Relaxed structures from a DFT study of Mo at the coincidence interface of Rh(111) with Ta-terminated WC-type TaN(0001)

They can include metastable forms and reference structures, such as a clean host or a free molecule. Learned potentials proposed many of the starting structures, and made any amorphous part.

A periodic cell (MoN39Rh95Ta52), relaxed in r2SCAN with the first 42 atoms held:
187
Lattice="10.7495 0 0 -5.3747 9.3093 0 -5.3747 3.1031 24.1894" pbc="T T T"
Rh 2.995 0.157 0.047
Rh 0.379 0.377 0.047
Rh -3.879 7.311 0.047
N 0.799 2.875 20.367
N 3.673 3.554 20.371
N -4.192 4.278 20.402
N -1.276 5.026 20.371
N 1.623 5.718 20.35
N -6.252 6.426 20.367
N -3.349 7.147 20.393
N -0.427 7.853 20.367
N 2.473 8.575 20.371
N -5.403 9.31 20.393
N -2.502 10.007 20.393
N 0.404 10.711 20.402
N -7.465 11.475 20.402
Ta 0.372 4.586 21.834
Ta 3.23 5.201 21.834
Ta 1.268 7.368 21.834
Ta -3.751 8.821 21.839
Ta 5.277 3.033 21.867
Ta -2.529 3.896 21.867
Ta -4.65 5.93 21.858
Ta -1.665 6.715 21.858
Ta -6.618 8.068 21.858
Ta -0.798 9.489 21.858
Ta -8.628 10.225 21.867
Ta -5.806 11.045 21.858
Ta -2.97 11.681 21.858
Rh 0.361 3.271 24.041
Rh 3.103 3.512 24.026
Rh -1.027 5.54 24.026
Rh 1.623 5.718 23.971
Rh -6.376 5.848 24.041
Rh 0.135 8.035 24.041
Rh -7.955 8.103 24.026
Rh -5.049 8.054 24.039
Rh -2.438 8.081 24.039
Rh -3.767 10.329 24.039
Rh -3.614 5.725 24.094
Rh -6.501 10.251 24.094
Rh -1.139 10.488 24.094
Rh 5.679 1.817 2.131
Rh 8.344 1.876 2.134
Rh 4.3 4.125 2.13
Rh -1.106 4.195 2.127
Rh 1.631 4.168 2.122
Rh 6.961 4.154 2.125
Rh 0.27 6.488 2.122
Rh 2.959 6.507 2.123
Rh 1.662 8.841 2.133
Rh 2.999 1.797 2.173
Rh 0.284 1.897 2.174
Rh -2.467 6.487 2.163
Rh 5.595 6.476 2.179
Rh -3.758 8.825 2.241
Rh -1.02 8.789 2.177
Rh 4.326 8.876 2.17
Rh -1.063 1.086 4.348
Rh 4.312 1.054 4.348
Rh 7.001 1.062 4.328
Rh -2.416 3.411 4.324
Rh 0.267 3.425 4.311
Rh 2.951 3.393 4.338
Rh 5.645 3.392 4.3
Rh -3.776 5.719 4.343
Rh -1.067 5.728 4.337
Rh 1.615 5.719 4.325
Rh 4.281 5.711 4.34
Rh -2.407 8.025 4.349
Rh 0.287 8.035 4.34
Rh 2.963 8.042 4.338
Rh 1.619 1.079 4.376
Rh -5.11 8.047 4.378
Rh -1.072 2.619 6.509
Rh 4.271 2.629 6.528
Rh 6.983 2.622 6.485
Rh 0.278 4.947 6.543
Rh 5.647 4.941 6.511
Rh -2.396 4.955 6.515
Rh 2.947 4.958 6.55
Rh 4.3 7.25 6.549
Rh -3.746 7.276 6.538
Rh -1.057 7.289 6.541
Rh -5.118 9.591 6.537
Rh 0.274 9.607 6.517
Rh 2.952 9.582 6.517
Rh 1.609 2.625 6.57
Rh 1.61 7.264 6.556
Rh -2.417 9.629 6.558
Rh 0.256 1.803 8.732
Rh 8.313 1.79 8.662
Mo 2.919 1.861 8.697
Rh 5.593 1.887 8.666
Rh -1.047 4.142 8.708
Rh 4.297 4.194 8.71
Rh 7.035 4.182 8.655
Rh -2.384 6.527 8.712
Rh 5.694 6.497 8.736
Rh -3.75 8.847 8.724
Rh 1.571 8.82 8.717
Rh 4.308 8.789 8.717
Rh -1.104 8.886 8.74
Rh 1.624 4.151 8.77
Rh 0.262 6.499 8.767
Rh 2.957 6.506 8.766
Rh -2.384 3.293 10.813
Rh 5.708 3.498 10.832
Rh 1.492 10.399 10.834
Rh 0.327 3.314 11.026
Rh 3.036 3.533 11.02
Rh -1.008 5.583 11.024
Rh -3.621 5.7 10.954
Rh 4.326 5.831 11.022
Rh -5.07 8.028 11.018
Rh 0.166 8.034 11.029
Rh -2.413 8.1 11.019
Rh 2.798 8.073 11.032
Rh -6.551 10.275 10.969
Rh -3.807 10.361 11
Rh -1.123 10.524 10.964
Rh 1.615 5.728 11.116
Ta -0.432 1.728 13.208
Ta 2.412 2.362 13.208
Ta 5.288 3.03 13.202
Ta -2.53 3.89 13.194
Ta 0.369 4.585 13.244
Ta 3.237 5.2 13.246
Ta -4.642 5.924 13.204
Ta -1.669 6.713 13.207
Ta 1.274 7.372 13.247
Ta -6.614 8.069 13.209
Ta -3.747 8.816 13.21
Ta -0.794 9.485 13.209
Ta 2.115 10.225 13.203
N -2.085 2.16 14.667
N 0.803 2.872 14.698
N 3.679 3.551 14.699
N -4.188 4.28 14.668
N -1.275 5.023 14.696
N 1.626 5.717 14.722
N 4.501 6.426 14.699
N -3.348 7.148 14.666
N -0.427 7.854 14.699
N 2.474 8.575 14.7
N -5.4 9.307 14.668
N -2.5 10.003 14.668
N 0.404 10.706 14.671
Ta 2.454 2.369 16.095
Ta 5.346 3.082 16.092
Ta -2.516 3.812 16.089
Ta 0.381 4.527 16.107
Ta 3.278 5.234 16.108
Ta -4.585 5.952 16.093
Ta -1.689 6.673 16.095
Ta 1.217 7.389 16.108
Ta -6.64 8.108 16.096
Ta -3.75 8.82 16.088
Ta -0.849 9.53 16.094
Ta 2.047 10.256 16.092
Ta -5.815 10.977 16.093
N 0.798 2.852 17.533
N 3.695 3.557 17.534
N -4.169 4.281 17.533
N -1.281 5.004 17.534
N 1.624 5.717 17.536
N -6.23 6.434 17.534
N -3.343 7.149 17.531
N -0.444 7.866 17.534
N 2.46 8.59 17.535
N -5.401 9.304 17.532
N -2.506 10.009 17.532
N 0.391 10.727 17.534
N -7.471 11.454 17.534
Ta 5.344 3.083 18.978
Ta -2.518 3.813 18.977
Ta 0.379 4.528 18.964
Ta 3.276 5.234 18.964
Ta -4.586 5.953 18.972
Ta -1.69 6.674 18.97
Ta 1.216 7.39 18.965
Ta -6.641 8.109 18.971
Ta -3.751 8.821 18.972
Ta -0.85 9.531 18.973
Ta -8.704 10.257 18.978
Ta -5.816 10.978 18.972
Ta -2.922 11.679 18.971

A periodic cell (MoN39Rh95Ta52), relaxed in r2SCAN with the first 42 atoms held:
187
Lattice="10.7495 0 0 -5.3747 9.3093 0 -5.3747 3.1031 24.1894" pbc="T T T"
Rh 2.995 0.157 0.047
Rh 0.379 0.377 0.047
Rh -3.879 7.311 0.047
N 0.799 2.875 20.367
N 3.673 3.554 20.371
N -4.192 4.278 20.402
N -1.276 5.026 20.371
N 1.623 5.718 20.35
N -6.252 6.426 20.367
N -3.349 7.147 20.393
N -0.427 7.853 20.367
N 2.473 8.575 20.371
N -5.403 9.31 20.393
N -2.502 10.007 20.393
N 0.404 10.711 20.402
N -7.465 11.475 20.402
Ta 0.372 4.586 21.834
Ta 3.23 5.201 21.834
Ta 1.268 7.368 21.834
Ta -3.751 8.821 21.839
Ta 5.277 3.033 21.867
Ta -2.529 3.896 21.867
Ta -4.65 5.93 21.858
Ta -1.665 6.715 21.858
Ta -6.618 8.068 21.858
Ta -0.798 9.489 21.858
Ta -8.628 10.225 21.867
Ta -5.806 11.045 21.858
Ta -2.97 11.681 21.858
Rh 0.361 3.271 24.041
Rh 3.103 3.512 24.026
Rh -1.027 5.54 24.026
Rh 1.623 5.718 23.971
Rh -6.376 5.848 24.041
Rh 0.135 8.035 24.041
Rh -7.955 8.103 24.026
Rh -5.049 8.054 24.039
Rh -2.438 8.081 24.039
Rh -3.767 10.329 24.039
Rh -3.614 5.725 24.094
Rh -6.501 10.251 24.094
Rh -1.139 10.488 24.094
Rh 5.684 1.814 2.134
Rh 8.348 1.872 2.131
Rh 4.307 4.12 2.131
Rh -1.099 4.191 2.127
Rh 1.634 4.162 2.115
Rh 6.964 4.151 2.13
Rh 0.274 6.483 2.117
Rh 2.965 6.503 2.123
Rh 1.666 8.837 2.13
Rh 3.003 1.793 2.167
Rh 0.288 1.892 2.179
Rh -2.464 6.485 2.171
Rh 5.602 6.471 2.179
Rh -3.752 8.82 2.245
Rh -1.02 8.785 2.174
Rh 4.332 8.872 2.169
Rh 4.322 1.046 4.342
Rh -1.061 1.079 4.349
Rh 7.011 1.054 4.322
Rh -2.4 3.409 4.301
Rh 0.283 3.411 4.339
Rh 2.95 3.391 4.314
Rh 5.642 3.377 4.322
Rh -3.767 5.709 4.348
Rh -1.059 5.72 4.337
Rh 1.623 5.713 4.323
Rh 4.287 5.702 4.338
Rh 0.299 8.015 4.313
Rh 2.967 8.035 4.338
Rh 1.627 1.073 4.377
Rh -5.107 8.039 4.378
Rh -2.397 8.035 4.378
Rh -1.074 2.608 6.513
Rh 1.606 2.627 6.54
Rh 4.313 2.616 6.537
Rh 6.984 2.598 6.504
Rh -2.386 4.94 6.511
Rh 2.956 4.935 6.542
Rh 5.658 4.942 6.51
Rh 4.3 7.238 6.548
Rh -3.737 7.259 6.543
Rh -1.04 7.274 6.541
Rh 1.618 7.255 6.544
Rh -5.105 9.588 6.544
Rh -2.414 9.6 6.536
Rh 0.279 9.606 6.527
Rh 2.965 9.567 6.51
Rh 0.286 4.942 6.554
Rh 0.248 1.79 8.739
Rh 8.308 1.774 8.661
Rh 2.943 1.856 8.708
Mo 5.614 1.873 8.657
Rh -1.046 4.128 8.712
Rh 4.33 4.183 8.705
Rh 7.044 4.156 8.654
Rh -2.376 6.509 8.718
Rh 5.704 6.484 8.73
Rh -3.747 8.817 8.721
Rh 1.583 8.809 8.706
Rh 4.31 8.774 8.714
Rh -1.079 8.887 8.736
Rh 1.627 4.157 8.766
Rh 0.271 6.491 8.766
Rh 2.965 6.495 8.77
Rh -2.371 3.268 10.83
Rh 5.721 3.483 10.822
Rh 1.501 10.38 10.828
Rh 0.346 3.306 11.021
Rh 3.059 3.512 11.033
Rh -1.004 5.57 11.026
Rh -3.612 5.679 10.965
Rh 4.346 5.81 11.011
Rh -5.06 8.013 11.014
Rh 0.175 8.027 11.025
Rh -2.406 8.085 11.014
Rh 2.811 8.051 11.027
Rh -6.536 10.252 10.969
Rh -3.789 10.351 11.011
Rh -1.123 10.504 10.958
Rh 1.621 5.714 11.115
Ta -0.436 1.732 13.206
Ta 2.404 2.369 13.211
Ta 5.283 3.022 13.204
Ta -2.537 3.894 13.199
Ta 0.367 4.585 13.243
Ta 3.235 5.197 13.241
Ta -4.645 5.932 13.205
Ta -1.668 6.715 13.208
Ta 1.273 7.373 13.244
Ta -6.617 8.078 13.208
Ta -3.748 8.824 13.207
Ta -0.797 9.491 13.211
Ta 2.119 10.236 13.21
N -2.088 2.164 14.67
N 0.8 2.875 14.7
N 3.675 3.555 14.697
N -4.192 4.284 14.67
N -1.277 5.025 14.698
N 1.624 5.72 14.72
N 4.499 6.43 14.698
N -3.347 7.15 14.666
N -0.426 7.856 14.7
N 2.473 8.579 14.698
N -5.401 9.312 14.667
N -2.504 10.006 14.669
N 0.4 10.71 14.674
Ta 2.453 2.371 16.096
Ta 5.344 3.085 16.093
Ta -2.518 3.815 16.092
Ta 0.379 4.529 16.107
Ta 3.276 5.237 16.106
Ta -4.586 5.955 16.093
Ta -1.69 6.675 16.095
Ta 1.216 7.391 16.108
Ta -6.641 8.111 16.095
Ta -3.751 8.822 16.088
Ta -0.85 9.532 16.096
Ta 2.045 10.259 16.093
Ta -5.817 10.98 16.093
N 0.797 2.853 17.534
N 3.694 3.559 17.534
N -4.171 4.283 17.534
N -1.282 5.006 17.534
N 1.624 5.719 17.535
N -6.231 6.436 17.533
N -3.344 7.151 17.531
N -0.445 7.867 17.534
N 2.459 8.592 17.535
N -5.402 9.305 17.531
N -2.507 10.01 17.532
N 0.39 10.728 17.535
N -7.472 11.455 17.535
Ta 5.344 3.084 18.978
Ta -2.519 3.814 18.978
Ta 0.379 4.529 18.964
Ta 3.275 5.235 18.964
Ta -4.587 5.954 18.972
Ta -1.691 6.675 18.971
Ta 1.216 7.391 18.964
Ta -6.641 8.11 18.971
Ta -3.751 8.821 18.971
Ta -0.85 9.532 18.973
Ta -8.704 10.258 18.979
Ta -5.817 10.979 18.973
Ta -2.923 11.68 18.971

A periodic cell (MoN39Rh95Ta52), relaxed in r2SCAN with the first 42 atoms held:
187
Lattice="10.7495 0 0 -5.3747 9.3093 0 -5.3747 3.1031 24.1894" pbc="T T T"
Rh 2.995 0.157 0.047
Rh 0.379 0.377 0.047
Rh -3.879 7.311 0.047
N 0.799 2.875 20.367
N 3.673 3.554 20.371
N -4.192 4.278 20.402
N -1.276 5.026 20.371
N 1.623 5.718 20.35
N -6.252 6.426 20.367
N -3.349 7.147 20.393
N -0.427 7.853 20.367
N 2.473 8.575 20.371
N -5.403 9.31 20.393
N -2.502 10.007 20.393
N 0.404 10.711 20.402
N -7.465 11.475 20.402
Ta 0.372 4.586 21.834
Ta 3.23 5.201 21.834
Ta 1.268 7.368 21.834
Ta -3.751 8.821 21.839
Ta 5.277 3.033 21.867
Ta -2.529 3.896 21.867
Ta -4.65 5.93 21.858
Ta -1.665 6.715 21.858
Ta -6.618 8.068 21.858
Ta -0.798 9.489 21.858
Ta -8.628 10.225 21.867
Ta -5.806 11.045 21.858
Ta -2.97 11.681 21.858
Rh 0.361 3.271 24.041
Rh 3.103 3.512 24.026
Rh -1.027 5.54 24.026
Rh 1.623 5.718 23.971
Rh -6.376 5.848 24.041
Rh 0.135 8.035 24.041
Rh -7.955 8.103 24.026
Rh -5.049 8.054 24.039
Rh -2.438 8.081 24.039
Rh -3.767 10.329 24.039
Rh -3.614 5.725 24.094
Rh -6.501 10.251 24.094
Rh -1.139 10.488 24.094
Rh 5.667 1.813 2.131
Rh 8.331 1.873 2.13
Rh 4.289 4.12 2.13
Rh -1.116 4.189 2.136
Rh 1.619 4.162 2.121
Rh 6.946 4.151 2.127
Rh 0.259 6.481 2.116
Rh 2.947 6.503 2.122
Rh 1.65 8.836 2.131
Rh 2.986 1.793 2.17
Rh 0.271 1.892 2.175
Rh -2.48 6.483 2.165
Rh 5.585 6.472 2.174
Rh -3.768 8.819 2.242
Rh -1.033 8.781 2.177
Rh 4.315 8.873 2.167
Rh 4.297 1.044 4.344
Rh 6.984 1.049 4.322
Rh -1.088 1.073 4.347
Rh -2.436 3.401 4.313
Rh 0.253 3.412 4.329
Rh 2.933 3.387 4.335
Rh 5.615 3.378 4.318
Rh -3.798 5.712 4.341
Rh -1.086 5.719 4.327
Rh 1.597 5.716 4.321
Rh 4.261 5.707 4.334
Rh 0.274 8.026 4.333
Rh 2.944 8.036 4.338
Rh 1.598 1.069 4.372
Rh -5.134 8.039 4.373
Rh -2.426 8.032 4.37
Rh -1.107 2.606 6.512
Rh 1.558 2.629 6.521
Rh 4.256 2.625 6.502
Rh 6.972 2.614 6.466
Rh -2.421 4.941 6.503
Rh 0.247 4.938 6.547
Rh 2.915 4.944 6.546
Rh 5.622 4.938 6.508
Rh 4.269 7.244 6.544
Rh -3.773 7.262 6.535
Rh -1.076 7.253 6.514
Rh -5.139 9.586 6.537
Rh -2.443 9.599 6.531
Rh 0.242 9.593 6.516
Rh 2.922 9.569 6.519
Rh 1.583 7.257 6.555
Rh 7.002 4.171 8.649
Rh 0.2 1.793 8.725
Rh 8.266 1.774 8.671
Rh 2.884 1.859 8.709
Rh 5.568 1.874 8.659
Rh -1.096 4.123 8.718
Rh 4.268 4.214 8.693
Rh -2.417 6.51 8.713
Rh 5.666 6.49 8.733
Rh -3.801 8.815 8.715
Rh 1.546 8.81 8.73
Rh 4.27 8.783 8.725
Rh -1.133 8.852 8.746
Rh 1.57 4.158 8.761
Rh 0.227 6.488 8.764
Rh 2.919 6.499 8.776
Rh -2.458 3.266 10.827
Rh 5.646 3.47 10.796
Mo -1.205 10.495 10.794
Rh 1.359 10.356 10.898
Rh 0.264 3.309 11.014
Rh 3.002 3.486 11.015
Rh -1.058 5.562 11.028
Rh -3.666 5.676 10.951
Rh 4.296 5.814 11.01
Rh -5.104 8.024 11.01
Rh -2.449 8.103 11.017
Rh 2.761 8.065 11.045
Rh -6.598 10.262 10.979
Rh -3.83 10.372 11.001
Rh 1.574 5.724 11.119
Rh 0.114 7.976 11.056
Ta -0.416 1.721 13.207
Ta 2.421 2.36 13.215
Ta 5.321 3.033 13.193
Ta -2.502 3.907 13.195
Ta 0.376 4.589 13.242
Ta 3.246 5.194 13.24
Ta -4.632 5.945 13.204
Ta -1.644 6.736 13.211
Ta -6.603 8.074 13.21
Ta -3.728 8.828 13.207
Ta -0.754 9.493 13.226
Ta 2.158 10.236 13.22
Ta 1.29 7.372 13.251
N -2.066 2.168 14.674
N 0.815 2.874 14.699
N 3.694 3.549 14.689
N -4.17 4.288 14.662
N -1.259 5.031 14.701
N 1.637 5.718 14.722
N 4.511 6.428 14.699
N -3.335 7.154 14.668
N -0.411 7.852 14.703
N 2.488 8.583 14.705
N -5.387 9.308 14.669
N -2.488 10.005 14.669
N 0.431 10.718 14.674
Ta 2.467 2.371 16.096
Ta 5.359 3.086 16.089
Ta -2.504 3.818 16.091
Ta 0.392 4.531 16.107
Ta 3.288 5.236 16.105
Ta -4.574 5.956 16.092
Ta -1.679 6.678 16.097
Ta 1.228 7.393 16.111
Ta -6.63 8.111 16.098
Ta -3.739 8.823 16.089
Ta -0.837 9.535 16.097
Ta 2.06 10.261 16.099
Ta -5.803 10.981 16.095
N 0.807 2.854 17.534
N 3.704 3.56 17.533
N -4.162 4.284 17.533
N -1.273 5.007 17.535
N 1.632 5.719 17.536
N -6.223 6.435 17.534
N -3.336 7.151 17.532
N -0.436 7.869 17.535
N 2.468 8.592 17.537
N -5.393 9.306 17.532
N -2.498 10.011 17.533
N 0.398 10.73 17.536
N -7.463 11.457 17.536
Ta 5.348 3.084 18.978
Ta -2.514 3.815 18.978
Ta 0.383 4.53 18.964
Ta 3.28 5.235 18.964
Ta -4.583 5.954 18.972
Ta -1.686 6.675 18.971
Ta 1.22 7.391 18.965
Ta -6.637 8.11 18.972
Ta -3.747 8.822 18.972
Ta -0.846 9.532 18.974
Ta -8.7 10.259 18.98
Ta -5.812 10.979 18.973
Ta -2.918 11.68 18.971

A slab (MoN39Rh95Ta52, net moment 3.3 μB), relaxed in r2SCAN with the first 42 atoms held:
187
Lattice="10.7495 0 0 -5.3747 9.3093 0 0 0 34.85" pbc="T T F"
N 0.803 2.876 13.643
N 3.677 3.555 13.647
N -1.272 5.027 13.647
N 1.627 5.719 13.626
N 4.501 6.427 13.643
N -0.423 7.855 13.643
N 2.477 8.576 13.647
N 10.725 0.002 13.669
N 2.876 0.699 13.669
N 5.783 1.403 13.678
N 8.663 2.167 13.678
N 6.561 4.279 13.678
N -3.345 7.148 13.669
Ta 4.581 0.181 15.133
Ta 7.5 0.917 15.143
Ta -0.427 1.738 15.133
Ta 2.408 2.373 15.134
Ta 5.281 3.034 15.143
Ta 8.224 3.897 15.143
Ta 0.376 4.587 15.11
Ta 3.234 5.202 15.11
Ta 6.103 5.931 15.133
Ta -1.661 6.716 15.134
Ta 1.272 7.369 15.11
Ta 4.135 8.069 15.134
Ta -3.747 8.822 15.115
Rh 1.627 5.719 17.247
Rh 1.612 1.021 17.314
Rh 0.365 3.272 17.317
Rh 3.107 3.513 17.302
Rh -1.023 5.542 17.302
Rh 4.377 5.85 17.317
Rh 0.139 8.036 17.317
Rh -2.434 8.082 17.314
Rh 2.798 8.104 17.302
Rh 5.704 8.055 17.314
Rh 9.627 0.943 17.37
Rh 4.24 1.18 17.37
Rh 7.139 5.726 17.37
Rh 6.875 1.106 17.512
Rh 8.373 3.261 17.512
Rh 5.757 3.482 17.512
Ta 4.521 0.229 6.504
Ta 7.415 0.946 6.505
Ta -0.44 1.661 6.504
Ta 2.454 2.376 6.503
Ta 5.349 3.093 6.505
Ta 8.241 3.809 6.505
Ta 0.386 4.525 6.5
Ta 3.281 5.241 6.5
Ta 6.175 5.957 6.504
Ta -1.681 6.674 6.503
Ta 1.214 7.391 6.5
Ta 4.108 8.107 6.503
Ta -3.748 8.822 6.505
N 2.868 0.705 7.97
N 5.762 1.422 7.971
N 8.656 2.139 7.971
N 0.8 2.854 7.968
N 3.695 3.569 7.968
N 6.588 4.287 7.971
N -1.269 5.003 7.968
N 1.627 5.719 7.964
N 4.522 6.436 7.968
N -3.335 7.152 7.97
N -0.441 7.868 7.968
N 2.455 8.585 7.968
N 5.349 9.301 7.97
Ta 4.522 0.228 9.37
Ta 7.417 0.946 9.371
Ta -0.44 1.663 9.37
Ta 2.455 2.376 9.367
Ta 5.348 3.092 9.371
Ta 8.241 3.81 9.371
Ta 0.386 4.526 9.363
Ta 3.281 5.241 9.363
Ta 6.174 5.957 9.37
Ta -1.682 6.674 9.367
Ta 1.215 7.391 9.363
Ta 4.109 8.107 9.367
Ta -3.748 8.822 9.37
N 2.87 0.704 10.811
N 5.765 1.421 10.813
N 8.655 2.143 10.812
N 0.8 2.855 10.804
N 3.696 3.566 10.805
N 6.585 4.285 10.812
N -1.272 5.005 10.805
N 1.627 5.719 10.796
N 4.521 6.435 10.804
N -3.337 7.151 10.811
N -0.44 7.867 10.804
N 2.458 8.588 10.805
N 5.349 9.303 10.811
Ta 2.456 2.373 12.246
Ta 0.384 4.53 12.235
Ta 3.279 5.237 12.235
Ta -1.685 6.675 12.246
Ta 1.219 7.391 12.235
Ta 4.111 8.11 12.246
Ta 4.528 0.224 12.25
Ta 7.423 0.948 12.256
Ta -0.439 1.67 12.25
Ta 5.347 3.086 12.256
Ta 8.236 3.815 12.256
Ta 6.167 5.955 12.25
Ta -3.748 8.822 12.251
Rh 0.277 0.277 19.593
Rh 2.966 0.302 19.591
Rh 5.602 0.266 19.638
Rh 8.292 0.279 19.631
Rh -1.009 2.578 19.637
Rh 1.669 2.635 19.603
Rh 4.334 2.671 19.63
Rh -2.364 4.901 19.631
Rh 0.315 4.92 19.601
Rh 2.977 4.982 19.601
Rh 5.669 5.006 19.637
Rh -1.063 7.228 19.604
Rh -3.731 7.271 19.592
Rh 1.593 7.257 19.601
Rh 4.28 7.298 19.603
Rh 7.003 2.617 19.705
Rh 0.302 1.829 21.804
Rh 2.983 1.846 21.805
Rh 5.652 1.844 21.832
Rh 8.349 1.832 21.831
Rh -1.029 4.152 21.793
Rh 1.646 4.165 21.806
Rh 4.317 4.201 21.792
Rh 7.012 4.174 21.832
Rh -2.401 6.485 21.806
Rh 0.275 6.483 21.807
Rh 2.968 6.511 21.806
Rh 5.663 6.516 21.804
Rh -3.745 8.823 21.793
Rh -1.077 8.815 21.805
Rh 1.602 8.806 21.793
Rh 4.307 8.828 21.805
Rh 1.635 1.068 24.017
Rh 4.315 1.06 24.01
Rh 7.005 1.076 24.018
Rh 9.7 1.065 24.01
Rh 0.291 3.394 24.012
Rh 2.981 3.395 24.01
Rh 5.673 3.389 24.02
Rh 8.343 3.387 24.017
Rh -1.056 5.715 24.011
Rh 1.632 5.72 24.007
Rh 4.317 5.723 24.012
Rh 7.003 5.726 24.009
Rh -2.399 8.043 24.017
Rh 0.287 8.045 24.012
Rh 5.659 8.05 24.016
Rh 2.971 8.051 24.011
Rh 0.282 0.294 26.19
Rh 2.979 0.291 26.191
Rh 5.674 0.313 26.186
Rh 8.335 0.314 26.186
Rh -1.084 2.618 26.186
Rh 1.632 2.619 26.187
Rh 4.345 2.615 26.185
Rh -2.415 4.922 26.186
Rh 0.283 4.942 26.191
Rh 2.98 4.942 26.191
Rh 5.676 4.922 26.185
Rh -3.746 7.267 26.19
Rh -1.057 7.27 26.187
Rh 1.629 7.277 26.192
Rh 4.315 7.273 26.187
Mo 7.006 2.618 26.275
Rh 0.301 1.842 28.337
Rh 2.973 1.839 28.338
Rh -1.055 4.167 28.349
Rh 1.637 4.164 28.333
Rh -2.397 6.503 28.337
Rh 0.286 6.498 28.333
Rh 2.982 6.499 28.334
Rh 5.66 6.505 28.338
Rh -3.741 8.824 28.337
Rh -1.058 8.814 28.338
Rh 4.326 8.82 28.338
Rh 5.674 1.845 28.363
Rh 8.345 1.847 28.363
Rh 4.327 4.167 28.35
Rh 7.008 4.159 28.363
Rh 1.633 8.828 28.35
